With r²SCAN+rVV10 with HSE06 band edges, we obtain for H in an interstitial position in Mg₄TeSe₂S [P-4m2] (in the growth regime where the defect forms most readily) a defect formation energy at the valence band maximum (q = +1) of 0.73 eV and a defect formation energy at the valence band maximum (q = -1) of 3.07 eV.
Calculations on interstitial H in Sr3WN4 [Pmn21] with r²SCAN with HSE06 band edges yield an E(+1/-1) - E_VBM of 1.67 eV and an E_CBM - E(+1/-1) of 1.46 eV.
With hybrid DFT (HSE06), we obtain for As-site Si in NH₄ScAs₂O₇ [P2₁/c] (4e Wyckoff site, (x, y, z) = (0.13, 0.59, 0.83)) (remark: The perfect crystal gains by a distortion that a defect or a carrier set off in another calculation, so it is probably unstable at 0 K, and these numbers are for the undistorted form) an E(+1/0) - E_VBM of 0.57 eV, an E_CBM - E(+1/0) of 5.32 eV, an E(0/-1) - E_VBM of 1.43 eV and an E_CBM - E(0/-1) of 4.46 eV.
With r²SCAN+rVV10 with HSE06 band edges, we obtain for a missing Pb atom in PbS [Cmcm] (remark: further charges may be stable) an E(+2/-2) - E_VBM of 0.47 eV and an E_CBM - E(+2/-2) of 1.15 eV.